First-principles data

product complex (PC) for the abstraction WCl5(g) + SiCl3(g) → WCl4(g) + SiCl4(g), S = 1 by ωB97X-D3(BJ) -> W-Cl distance (bond that the reaction breaks) 2.72 Å, W-Cl Mayer bond order (bond that the reaction breaks) 0.26, Si-Cl distance (bond that the reaction forms) 2.07 Å, Si-Cl Mayer bond order (bond that the reaction forms) 1.06
Mo(110) with 0.9 F per nm² on its terrace, etch step *MoF3 + *F → MoF4(g) (the Mo is an adatom, and takes F from the terrace), 1.12 nm² cell by rev-vdW-DF2//r²SCAN+rVV10 (remark: not checked against measurements; the open-shell product is less sure) -> reaction energy (to the separated products) 4.01 eV
amorphous Al2O3 with 7.2 OH per nm², reaction [C5H7O2]* + Mo(CO)6 → [C5H7O2]Mo(CO)5* + CO at a full inhibitor layer of acetylacetone (enol) (bound by Hacac + OH* → C5H7O2* + H2O; 3.6 per nm²), 1.11 nm² cell, gas at 10 Pa by transition-state theory on HSE06-D3(BJ)//r²SCAN+rVV10 (remark: not checked against measurements; one patch of a glass that a learned potential made; the slab has a lower form; with estimated vibrations) -> Arrhenius activation energy of the reaction from the adsorbed state (250 °C) 1.28 eV, log10 of the rate constant of the reaction from the adsorbed state in s⁻¹ (250 °C) 0.6, log10 of the reverse rate constant in s⁻¹ (250 °C) 9.1, log10 of the reaction probability per collision (250 °C) -12.1
NH2- and NH-covered beta-phase Si3N4(0001) (6.0 and 6.0 per nm², respectively), C atom (in C6H15O3Si; bonded to 3 H and C; one of 3 alike) of the adsorbed product of the step N-H* + Si(OEt)4 → N-Si(OEt)3* + EtOH, θ = 0.67 nm⁻² by PBEsol ΔSCF on r²SCAN+rVV10 geometries (remark: not checked against measurements; the product may have lower forms) -> core-level C 1s binding-energy shift (relative to C bonded to 3 H and C in gaseous Si(OEt)4) -1.15 eV
gas-phase reaction Ni(CO)3(PH3) → Ni(CO)2(PH3) + CO by a collision-limit estimate on ωB97M-V//PBE0-D3(BJ) (remark: not checked against measurements; unsure, as CCSD(T) disagrees) -> log10 of an upper bound on the high-pressure rate constant in s⁻¹ (200 °C) 7.2, log10 of an upper bound on the high-pressure rate constant in s⁻¹ (300 °C) 9.2, log10 of an upper bound on the high-pressure rate constant in s⁻¹ (400 °C) 10.5
a-InGaZnO4 (low density, 5.24 g/cc), Ga atom (bonded to 4 O; 3.80 Å from the defect) at interstitial H (charge -1; as a hydroxyl; nearest metals Zn at 2.5 Å, In at 2.5 Å, In at 2.6 Å, Zn at 2.6 Å and In at 3.6 Å) by HSE06 on r²SCAN geometries (remark: such values missed their lab check; a learned potential made the glass; metals trap two of the electrons, and in HSE06 such forms are almost never as stable as charge +1; includes a lasting rearrangement of the glass) -> quadrupole coupling C_Q of ⁷¹Ga 15.2 MHz
(101) surface of α-cristobalite SiO2 with a single-silanol density of 4.9 nm⁻², O atom (in a molecule with no bond to the surface; bonded to C; accepting 2 H bonds from O) of intact adsorbed CF3COOH, θ = 0.61 nm⁻² by r²SCAN ΔSCF on r²SCAN+rVV10 geometries (remark: its lab check passed, but had no case like this) -> core-level O 1s binding energy (from the vacuum level of the adsorbate-free surface, calibrated to one measured line) 538.90 eV, core-level O 1s binding-energy shift (relative to the substrate's own line) 0.93 eV, initial-state part of the O 1s shift (relative to the substrate's own line) 0.78 eV, final-state (screening) part of the O 1s shift (relative to the substrate's own line) 0.15 eV
bare TiN(100) surface, C atom (bonded to 2 H and 2 C; 3.2 Å above the adsorbate-free surface's top heavy atom) of intact adsorbed butanal, θ = 0.86 nm⁻² by PBEsol ΔSCF on r²SCAN+rVV10 geometries (remark: not checked against measurements; the hole is probably overscreened in this small cell) -> core-level C 1s binding-energy shift (relative to C bonded to 2 H and 2 C in gaseous butanal, 1.50 and 1.52 Å from its heavy neighbours, after adding the adsorbate-free surface's work function) -3.16 eV
diffusion of the Si vacancy in bulk Pnma NiSi by rev-vdW-DF2 (remark: the same calculation in r2SCAN missed its lab check) -> migration barrier 0.93 eV
RuAl (ruthenium monoaluminide) in #221, indium on the aluminum site (InAl) by PBEsol + defect scattering theory (remark: not checked against measurements) -> residual resistivity in the dilute limit 0.740 μΩ cm per at.%
Ru(CH3)(CO)2 adsorbed on the Ru (0001) facet by r²SCAN+rVV10//rev-vdW-DF2 (remark: the same calculation in rev-vdW-DF2 missed its lab check) -> formation energy (against Ru(s), CH4(g), H2O(g) and H2(g)) 3.37 eV
isolated Ar⁰–Pb⁰ atom pair, lowest-energy state found, separate α and β spatial orbitals by scalar-relativistic r²SCAN -> net number of unpaired spins (0.7 Å apart) 2, net number of unpaired spins (0.8 Å apart) 2, net number of unpaired spins (0.9 Å apart) 2, net number of unpaired spins (1 Å apart) 2, net number of unpaired spins (1.1 Å apart) 2, net number of unpaired spins (1.2 Å apart) 2
the gas-phase abstraction Rh(cod)Cp + OH → Rh(cyclo[CH2CH2CHCHCH2CHCHCH])Cp + H2O, cod: 1,5-cyclooctadiene by ωB97M-V//ωB97X-D3(BJ) (remark: this method missed its lab check on transition metals' reaction enthalpies) -> reaction enthalpy at 298 K -118.5 kJ/mol, Gibbs energy of reaction at 100 °C and 1 bar -124.6 kJ/mol, Gibbs energy of reaction at 200 °C and 1 bar -126.4 kJ/mol, Gibbs energy of reaction at 300 °C and 1 bar -128.2 kJ/mol, Gibbs energy of reaction at 400 °C and 1 bar -130.1 kJ/mol
adsorbed layer of NO on Si-terminated CoSi2(111), in-plane cell area 1.12 nm² by rev-vdW-DF2 (remark: not checked against measurements; the surface itself rearranges) -> mean adsorption energy per adsorbate (negative if bound) (9.9 per nm²) -1.95 eV, mean adsorption energy per adsorbate (negative if bound) (10.8 per nm²) -1.88 eV, mean adsorption energy per adsorbate (negative if bound) (11.7 per nm²) -1.72 eV
OH/H-terminated Ge(100)-(2×1), one of each per dimer, with all OH groups on the same side of the dimer row, reaction O-H* + BCl3 → O-BCl2* + HCl (first ligand exchange), A = 1.28 nm² per surface cell by HSE06-D3(BJ)//r²SCAN+rVV10 (remark: r2SCAN+rVV10 missed its lab check on barriers) -> activation barrier (from the adsorbed state) 0.99 eV, transition-state energy (relative to the separated reactants) -0.52 eV, reverse barrier (from the adsorbed products) 0.57 eV
gaseous CoCp(CO)(NH3)⁻, doublet, in loosely held pieces, anion of: ammine(carbonyl)(cyclopentadienyl)cobalt by ωB97X-D3(BJ) -> shortest Co-C distance 1.687 Å, Co-N distance 3.766 Å